Simulation summary

With MACE-MPA-0 (machine-learned potential), we obtain for orthorhombic Ni₇LiCu₄ [Pmm2] a formation energy from the elements of 0.00 eV per atom.